| Compound | Space group | Functional | Remark | Energy of formation [eV/atom] | measured |
|---|---|---|---|---|---|
| SnGe₃Te₄ | Pmmm, orthorhombic | LDA | doubtful: it includes the strain energy of another functional's geometry | -0.10 | - |
| RbTlF2 | Amm2 | LDA | - | -2.26 | - |
| C14H10Bi4 | P-1 | r2SCAN+D4 | doubtful: it includes the strain energy of another functional's geometry | 0.19 | - |
| tungsten arsenide WAs | P4/nmm, tetragonal | MACE-MPA-0 (machine-learned potential) | - | 0.10 | - |
| Cu3Ti-type SnCu₃ | - | PBEsol | - | -0.02 | formation enthalpy -0.085 eV/atom (orthorhombic Cu3Ti type) |
| RuCo | Pmma | PET-OMat-S (machine-learned potential) | - | 0.10 | - |
| ZrPtSi | P-62m | SevenNet-l3i5 (machine-learned potential) | - | -1.13 | - |
| strontium telluride Sr₂Te₃ | P1̄, triclinic | optB88-vdW | - | -1.36 | - |
| lanthanum bismuth telluride La₄BiTe₃ | Cmmm, orthorhombic | r2SCAN | - | -1.72 | - |
| Al-Ta-Ni compound AlTaNi₂ | P4/mmm, tetragonal | HSE06 | - | -0.42 | - |
| titanium tantalum carbide TiTa₃C₄ | C2/m, monoclinic | MACE-MPA-0 (machine-learned potential) | - | -0.75 | - |
| Pt₃TaSe₆Te₂ | P3m1, trigonal | LDA | doubtful: it includes the strain energy of another functional's geometry | -0.43 | - |